DFT results

We ran r²SCAN on interstitial cobalt (Co(i)) diffusion in tetragonal SrTiO3 (2+ charge state, unpaired electrons: 1) (remark: The search reached its limit of time before it had tried every likely hop, so a lower path is likelier than usual; If the spin changes on the way, to 3 unpaired electrons, the barrier in r2SCAN could be as low as 1.56 eV; If the spin changes on the way, to 3 unpaired electrons, the barrier in HSE06 could be as low as 1.48 eV) and found that its barrier to long-range migration in three dimensions is 1.70 eV.
We ran r²SCAN with HSE06 band edges on aluminum-site titanium in AlAs (defect formation energy minimized over growth conditions) and found that its formation energy with the Fermi level at midgap is 1.72 eV.